Computed values

half-Heusler PtScSb, -1% biaxial strain in the (110) plane | r²SCAN | lowest zone-center optical phonon frequency (negative if imaginary): 154.1 cm-1 | isotropic average of the lattice thermal conductivity tensor at room temperature: 12.95 W/mK | orientation-averaged phonon thermal conductivity at room temperature for isotopically pure material: 13.04 W/mK
tetragonal ZrScN2 (P4/mmm), -1.5% uniaxial strain along [110], other dimensions held | PBEsol | lowest zone-center optical phonon frequency (negative if imaginary): 245.2 cm-1
trigonal Ta4Se3S5 (P3m1) | rVV10 | lowest zone-center optical phonon frequency (negative if imaginary): 83.07 cm-1
tetragonal BiAsO4 (I4_1/a) | r²SCAN | lowest zone-center optical phonon frequency (negative if imaginary): 77.29 cm-1 | orientationally averaged electronic relative permittivity ε_r,∞: 4.973 | static refractive index n(0) averaged over directions: 2.230 | n_e − n_o: -0.036 [experimental value: refractive index = 2.2 (β, at 589 nm, only one index listed)]
SnSi6C7 (R3m) | r²SCAN | lowest zone-center optical phonon frequency (negative if imaginary): 86.78 cm-1 | isotropic average of the lattice thermal conductivity tensor at room temperature: 154.5 W/mK | κ_L perpendicular to c at room temperature: 202.2 W/mK | lattice thermal conductivity κ_L along c at room temperature: 59.10 W/mK | orientation-averaged phonon thermal conductivity at room temperature for isotopically pure material: 191.0 W/mK
Al2S3 (Imm2) | PBEsol | lowest zone-center optical phonon frequency (negative if imaginary): 84.90 cm-1 | isotropic average of the lattice thermal conductivity tensor at room temperature: 14.31 W/mK | orientation-averaged phonon thermal conductivity at room temperature for isotopically pure material: 14.47 W/mK
monoclinic PdSrO3 (C2/m), +2% biaxial strain in the (010) plane | r²SCAN | lowest zone-center optical phonon frequency (negative if imaginary): 42.45 cm-1 | orientationally averaged electronic relative permittivity ε_r,∞: 5.515 | static refractive index n(0) averaged over directions: 2.348
hexagonal InGaO3 (P63/mmc), -1.5% uniaxial strain along [11-20] | r2SCAN+D4 | lowest zone-center optical phonon frequency (negative if imaginary): 85.95 cm-1 | orientationally averaged electronic relative permittivity ε_r,∞: 4.058 | static refractive index n(0) averaged over directions: 2.014
tetragonal Cu2Ta2Si2AsP (P4mm) | PET-OMat-S (machine-learned potential) | lowest zone-center optical phonon frequency (negative if imaginary): 59.59 cm-1
monoclinic MoTaTi6Ge4 (C2/m) | PET-OMat-S (machine-learned potential) | lowest zone-center optical phonon frequency (negative if imaginary): 94.32 cm-1
hexagonal Ag3Ti (P6_3/mmc), -1% biaxial strain in the (0001) plane | PBEsol | lowest zone-center optical phonon frequency (negative if imaginary): 76.49 cm-1
rhombohedral NbLi2AsO6 (R-3) | PBEsol | lowest zone-center optical phonon frequency (negative if imaginary): 85.95 cm-1 | orientationally averaged electronic relative permittivity ε_r,∞: 5.288 | static refractive index n(0) averaged over directions: 2.300 | n_e − n_o: 0.026
La3LuLi4O4 (I4mm) | PBEsol | lowest zone-center optical phonon frequency (negative if imaginary): -66.48 cm-1
trigonal CuLaMgP2 (P3m1) | PET-MAD-S 1.6+D3(BJ) (machine-learned potential) | lowest zone-center optical phonon frequency (negative if imaginary): 99.70 cm-1
orthorhombic Rh2MgCaN2 (Fmmm) | HSE06 | lowest zone-center optical phonon frequency (negative if imaginary): 49.72 cm-1
tetragonal Ga2CoNb (P4/mmm) | MACE-MPA-0 (machine-learned potential) | lowest zone-center optical phonon frequency (negative if imaginary): 122.4 cm-1
ZnSc2InN (P4/mmm) | PBEsol | lowest zone-center optical phonon frequency (negative if imaginary): 52.86 cm-1 | basal-plane resistivity due to electron-phonon scattering at room temperature: 32.39 μΩ·cm | phonon-limited resistivity along the c axis at room temperature: 45.96 μΩ·cm | electron-phonon mass enhancement parameter λ: 0.335 | mean free path l_e of conduction electrons at room temperature: 6.422 nm
orthorhombic Ga2Co3B2 (Cmmm) | r²SCAN | lowest zone-center optical phonon frequency (negative if imaginary): 79.62 cm-1
Heusler ScPd2In (Fm-3m), on the lattice of TiPd2In | r²SCAN | lowest zone-center optical phonon frequency (negative if imaginary): 115.2 cm-1
TaGe2 (P6222), at 15 GPa | PBEsol | lowest zone-center optical phonon frequency (negative if imaginary): 78.13 cm-1
Ba4N2HCl (R-3m) | r2SCAN+D3(BJ)-ATM | lowest zone-center optical phonon frequency (negative if imaginary): 26.68 cm-1 | orientationally averaged electronic relative permittivity ε_r,∞: 5.330 | static refractive index n(0) averaged over directions: 2.309
MgHfIrGa (F-43m) | SevenNet-l3i5 (machine-learned potential) | lowest zone-center optical phonon frequency (negative if imaginary): 40.58 cm-1
cubic Zr3ScC (Pm-3m) | MACE-MPA-0 (machine-learned potential) | lowest zone-center optical phonon frequency (negative if imaginary): 115.7 cm-1
trigonal LaCaNaF6 (P3), -3% biaxial strain in the (0001) plane | PBEsol | lowest zone-center optical phonon frequency (negative if imaginary): 100.5 cm-1 | orientationally averaged electronic relative permittivity ε_r,∞: 2.537 | static refractive index n(0) averaged over directions: 1.593 | n_e − n_o: 0.027
monoclinic Al3Ti6CN2 (C2/m) | HSE06 | lowest zone-center optical phonon frequency (negative if imaginary): 192.1 cm-1
cubic Rb2SCl6 (Fm-3m) | r²SCAN | lowest zone-center optical phonon frequency (negative if imaginary): 54.37 cm-1 | orientationally averaged electronic relative permittivity ε_r,∞: 3.452 | static refractive index n(0) averaged over directions: 1.858 | n_e − n_o: 0.000
orthorhombic Ga3In2BP6 (Pmm2) | PET-OMat-S (machine-learned potential) | lowest zone-center optical phonon frequency (negative if imaginary): 50.44 cm-1 | isotropic average of the lattice thermal conductivity tensor at room temperature: 12.20 W/mK | orientation-averaged phonon thermal conductivity at room temperature for isotopically pure material: 12.44 W/mK
monoclinic Ga2In3P4Sb (Cm), +1.5% shear strain between [100] and [010] | r²SCAN | lowest zone-center optical phonon frequency (negative if imaginary): 58.97 cm-1
Sr2TeH2 (I4/mmm) | PET-MAD-S 1.6 (machine-learned potential) | lowest zone-center optical phonon frequency (negative if imaginary): 90.80 cm-1
cubic IrTaGe (F-43m) | PET-OMat-S (machine-learned potential) | lowest zone-center optical phonon frequency (negative if imaginary): 177.8 cm-1
cubic AlFrO2 (Fd-3m) | r²SCAN | lowest zone-center optical phonon frequency (negative if imaginary): 89.69 cm-1 | orientationally averaged electronic relative permittivity ε_r,∞: 3.305 | static refractive index n(0) averaged over directions: 1.818 | n_e − n_o: 0.000
orthorhombic InPt2Zn (Pmm2), +1% biaxial strain in the (010) plane, other dimensions held | MACE-MPA-0 (machine-learned potential) | lowest zone-center optical phonon frequency (negative if imaginary): 33.95 cm-1